{"formula": "alpha-gallia", "sg": "R-3c, rhombohedral", "case": "substitutional N on the O site (N_O), charge state -1, free-carrier scattering neglected, defect concentration 1 × 10²⁰ cm⁻³, T = 300 K, RTA", "xc": "HSE06 (partly with r2SCAN force constants) + T-matrix and Boltzmann transport", "remark": "the same calculation in r2SCAN missed its lab check on dopants that give free carriers; the defect's scattering is probably a little low", "phonon frequency (below which 50% of the heat is carried) [THz]": 2.6, "phonon mean free path (below which 50% of the heat is carried) [nm]": 60}
{"formula": "4H-carborundum", "sg": "P63mc, hexagonal", "case": "substitutional In on the Si site (In_Si), 4H, hex. Si site, net charge -1, 1E+20 defects/cc, 300 K, relaxation-time approx., excl. free-carrier scattering", "xc": "HSE06 (partly with r2SCAN force constants) + T-matrix and Boltzmann transport", "remark": "the same calculation in r2SCAN missed its lab check on dopants that give free carriers; the defect's scattering is probably a little low; from a small supercell, whose images affect the defect strongly", "phonon frequency (below which 50% of the heat is carried) [THz]": 2.6, "phonon mean free path (below which 50% of the heat is carried) [nm]": 1000}
{"formula": "zinc-blende GaAs", "sg": "F-43m", "case": "Mo on Ga's site, charge +1, 2 unpaired electrons, no free-carrier scattering, 1e20 defects/cm³, 300 K, relaxation-time approximation", "xc": "r2SCAN + T-matrix and Boltzmann transport", "remark": "this method missed its lab check on dopants that give free carriers; the defect's scattering is probably a little low; leaves out scattering by the defect's spin or reorientation", "phonon frequency (below which 50% of the heat is carried) [THz]": 1.6, "phonon mean free path (below which 50% of the heat is carried) [nm]": 190}
{"formula": "diamond cubic Si", "sg": "Fd-3m", "case": "Sn on Si's site, neutral, 1e20 defects/cm³, 300 K, relaxation-time approximation", "xc": "PBEsol (partly with r2SCAN force constants) + T-matrix and Boltzmann transport", "remark": "the same calculation in r2SCAN missed its lab check", "phonon frequency (below which 50% of the heat is carried) [THz]": 1.6, "phonon mean free path (below which 50% of the heat is carried) [nm]": 620}
{"formula": "bixbyite In2O3", "sg": "Ia-3", "case": "N on O's site, charge +3, 2 unpaired electrons, N relaxed off the site, no free-carrier scattering, 1e20 defects/cm³, 300 K, relaxation-time approximation", "xc": "HSE06 (partly with r2SCAN force constants) + T-matrix and Boltzmann transport", "remark": "the same calculation in r2SCAN missed its lab check on dopants that give free carriers; the defect's scattering is probably a little low; leaves out scattering by the defect's spin or reorientation; rough, as an atom is too loosely held to be harmonic", "phonon frequency (below which 50% of the heat is carried) [THz]": 1.2, "phonon mean free path (below which 50% of the heat is carried) [nm]": 100}
{"formula": "diamond (carbon)", "case": "interstitial Si (Si_i), defect charge -1, spin moment 1 μ_B, 1×10²⁰ defects per cm³, 300 K, BTE-RTA, phonon-electron scattering not included", "xc": "HSE06 (partly with r2SCAN force constants) + T-matrix and Boltzmann transport", "remark": "the same calculation in r2SCAN missed its lab check on dopants that give free carriers; leaves out scattering by the defect's spin or reorientation; from a small supercell, whose images affect the defect strongly", "phonon frequency (below which 50% of the heat is carried) [THz]": 4.8, "phonon mean free path (below which 50% of the heat is carried) [nm]": 2100}
{"formula": "indium(III) phosphide", "case": "substitutional Ag on the In site (Ag_In), charge state -2, free-carrier scattering neglected, defect concentration 1 × 10²⁰ cm⁻³, T = 300 K, RTA", "xc": "PBEsol (partly with r2SCAN force constants) + T-matrix and Boltzmann transport", "remark": "the same calculation in r2SCAN missed its lab check on dopants that give free carriers; the defect's scattering is probably a little low; the change in the bonds probably reaches beyond the atoms calculated", "phonon frequency (below which 50% of the heat is carried) [THz]": 1.2, "phonon mean free path (below which 50% of the heat is carried) [nm]": 440}
{"formula": "beta-trisilicon tetranitride", "case": "substitutional Pt on the Si site (Pt_Si), charge state -4, off-center Pt, free-carrier scattering neglected, defect concentration 1×10²⁰ cm⁻³, 300 K, RTA", "xc": "PBEsol (partly with r2SCAN force constants) + T-matrix and Boltzmann transport", "remark": "the same calculation in r2SCAN missed its lab check on dopants that give free carriers; the defect's scattering is probably a little low; this method makes the pure crystal's conductivity far too high", "phonon frequency (below which 50% of the heat is carried) [THz]": 4.8, "phonon mean free path (below which 50% of the heat is carried) [nm]": 29}
{"formula": "zinc-blende boron nitride", "case": "interstitial Si (Si_i), neutral defects, 1 × 10²⁰ cm⁻³, 300 K, RTA", "xc": "HSE06 (partly with r2SCAN force constants) + T-matrix and Boltzmann transport", "remark": "the same calculation in r2SCAN missed its lab check; from a small supercell, whose images affect the defect strongly", "phonon frequency (below which 50% of the heat is carried) [THz]": 8.7, "phonon mean free path (below which 50% of the heat is carried) [nm]": 91}
{"formula": "IGZO", "sg": "R3m, rhombohedral", "case": "substitutional P on the Zn site (P_Zn), ordered structure, +3 charge state, defect concentration 1×10²⁰ cm⁻³, 300 K, RTA, electron-phonon scattering neglected", "xc": "r2SCAN + T-matrix and Boltzmann transport", "remark": "this method missed its lab check on dopants that give free carriers; the defect's scattering is probably a little low; the real, disordered material conducts heat much less well", "phonon frequency (below which 50% of the heat is carried) [THz]": 1.3, "phonon mean free path (below which 50% of the heat is carried) [nm]": 310}
{"formula": "argutite (germanium oxide)", "case": "substitutional S on the O site (S_O), neutral defects, 1 × 10²⁰ cm⁻³, 300 K, RTA", "xc": "HSE06 (partly with r2SCAN force constants) + T-matrix and Boltzmann transport", "remark": "the same calculation in r2SCAN missed its lab check", "phonon frequency (below which 50% of the heat is carried) [THz]": 4.0, "phonon mean free path (below which 50% of the heat is carried) [nm]": 49}
{"formula": "aluminium nitride", "case": "substitutional Zn on the Al site (Zn_Al), charge state -1, free-carrier scattering neglected, defect concentration 1 × 10²⁰ cm⁻³, T = 300 K, RTA", "xc": "r2SCAN + T-matrix and Boltzmann transport", "remark": "this method missed its lab check on dopants that give free carriers; the defect's scattering is probably a little low", "phonon frequency (below which 50% of the heat is carried) [THz]": 3.3, "phonon mean free path (below which 50% of the heat is carried) [nm]": 420}
{"formula": "zinc-blende BP", "sg": "F-43m", "case": "Mo on B's site, charge -1, no free-carrier scattering, 1e20 defects/cm³, 300 K, relaxation-time approximation", "xc": "r2SCAN + T-matrix and Boltzmann transport", "remark": "this method missed its lab check on dopants that give free carriers", "phonon frequency (below which 50% of the heat is carried) [THz]": 5.3, "phonon mean free path (below which 50% of the heat is carried) [nm]": 130}
{"formula": "germanium", "case": "interstitial Au (Au_i), charge state +1, free-carrier scattering neglected, defect concentration 1 × 10²⁰ cm⁻³, T = 300 K, RTA", "xc": "HSE06 (partly with r2SCAN force constants) + T-matrix and Boltzmann transport", "remark": "the same calculation in r2SCAN missed its lab check on dopants that give free carriers; rough, as an atom is too loosely held to be harmonic", "phonon frequency (below which 50% of the heat is carried) [THz]": 0.96, "phonon mean free path (below which 50% of the heat is carried) [nm]": 500}
{"formula": "wurtzite BeO", "sg": "P63mc", "case": "H on O's site, charge +1, no free-carrier scattering, 1e20 defects/cm³, 300 K, relaxation-time approximation", "xc": "PBEsol (partly with r2SCAN force constants) + T-matrix and Boltzmann transport", "remark": "the same calculation in r2SCAN missed its lab check on dopants that give free carriers; the defect's scattering is probably a little low", "phonon frequency (below which 50% of the heat is carried) [THz]": 7.5, "phonon mean free path (below which 50% of the heat is carried) [nm]": 58}
{"formula": "aluminium arsenide", "case": "substitutional vanadium on the Al site, RTA at 300 K, 1×10^20 uncharged defects per cm³, each with 2 unpaired electrons", "xc": "HSE06 (partly with r2SCAN force constants) + T-matrix and Boltzmann transport", "remark": "the same calculation in r2SCAN missed its lab check; leaves out scattering by the defect's spin or reorientation", "phonon frequency (below which 50% of the heat is carried) [THz]": 2.0, "phonon mean free path (below which 50% of the heat is carried) [nm]": 270}
{"formula": "gallium(III) phosphide", "case": "substitutional Ge on the P site (Ge_P), charge state -1, free-carrier scattering neglected, defect concentration 1 × 10²⁰ cm⁻³, T = 300 K, RTA", "xc": "r2SCAN + T-matrix and Boltzmann transport", "remark": "this method missed its lab check on dopants that give free carriers; the defect's scattering is probably a little low", "phonon frequency (below which 50% of the heat is carried) [THz]": 1.8, "phonon mean free path (below which 50% of the heat is carried) [nm]": 650}
{"formula": "alpha-aluminium oxide", "sg": "R-3c, rhombohedral", "case": "substitutional Ta on the Al site (Ta_Al), charge state +2, free-carrier scattering neglected, defect concentration 1 × 10²⁰ cm⁻³, T = 300 K, RTA", "xc": "PBEsol (partly with r2SCAN force constants) + T-matrix and Boltzmann transport", "remark": "the same calculation in r2SCAN missed its lab check on dopants that give free carriers; the defect's scattering is probably a little low; may not be converged in the phonon mesh", "phonon frequency (below which 50% of the heat is carried) [THz]": 5.3, "phonon mean free path (below which 50% of the heat is carried) [nm]": 26}
{"formula": "m-zirconium oxide", "case": "oxygen monovacancy (V_O), 3-fold O site, q = +2, 1e20 cm⁻³ defects, no phonon-carrier scattering, relaxation time approximation at 300 K", "xc": "r2SCAN + T-matrix and Boltzmann transport", "remark": "this method missed its lab check on dopants that give free carriers; the defect's scattering is probably a little low; the host's anharmonic force constants fit less well than usual; a lower structure may have been missed; this charge state may not be the stable one", "phonon frequency (below which 50% of the heat is carried) [THz]": 2.7, "phonon mean free path (below which 50% of the heat is carried) [nm]": 25}
{"formula": "cubic BAs", "sg": "F-43m", "case": "In on B's site, neutral, 1e20 defects/cm³, 300 K, relaxation-time approximation", "xc": "PBEsol (partly with r2SCAN force constants) + T-matrix and Boltzmann transport", "remark": "the same calculation in r2SCAN missed its lab check; from a small supercell, whose images affect the defect strongly", "phonon frequency (below which 50% of the heat is carried) [THz]": 4.0, "phonon mean free path (below which 50% of the heat is carried) [nm]": 190}
{"formula": "zinc(II) oxide", "case": "substitutional vanadium on the Zn site, charge state +3, free-carrier scattering neglected, defect concentration 1 × 10²⁰ cm⁻³, T = 300 K, RTA", "xc": "HSE06 (partly with r2SCAN force constants) + T-matrix and Boltzmann transport", "remark": "the same calculation in r2SCAN missed its lab check on dopants that give free carriers; the defect's scattering is probably a little low", "phonon frequency (below which 50% of the heat is carried) [THz]": 1.5, "phonon mean free path (below which 50% of the heat is carried) [nm]": 220}
{"formula": "zinc-blende GeSi", "case": "substitutional Bi on the Ge site (Bi_Ge), ordered structure, +1 charge state, defect concentration 1×10²⁰ cm⁻³, 300 K, RTA, electron-phonon scattering neglected", "xc": "HSE06 (partly with r2SCAN force constants) + T-matrix and Boltzmann transport", "remark": "the same calculation in r2SCAN missed its lab check on dopants that give free carriers; the real, disordered material conducts heat much less well", "phonon frequency (below which 50% of the heat is carried) [THz]": 1.6, "phonon mean free path (below which 50% of the heat is carried) [nm]": 190}
{"formula": "rutile stannic oxide", "sg": "P42/mnm, tetragonal", "case": "substitutional Sb on the Sn site (Sb_Sn), charge state +1, free-carrier scattering neglected, defect concentration 1 × 10²⁰ cm⁻³, T = 300 K, RTA", "xc": "r2SCAN + T-matrix and Boltzmann transport", "remark": "this method missed its lab check on dopants that give free carriers; the defect's scattering is probably a little low", "phonon frequency (below which 50% of the heat is carried) [THz]": 3.0, "phonon mean free path (below which 50% of the heat is carried) [nm]": 80}
{"formula": "gallium(III) nitride", "case": "substitutional B on the Ga site (B_Ga), neutral defects, 1 × 10²⁰ cm⁻³, 300 K, RTA", "xc": "HSE06 (partly with r2SCAN force constants) + T-matrix and Boltzmann transport", "remark": "the same calculation in r2SCAN missed its lab check; from a small supercell, whose images affect the defect strongly", "phonon frequency (below which 50% of the heat is carried) [THz]": 2.4, "phonon mean free path (below which 50% of the heat is carried) [nm]": 710}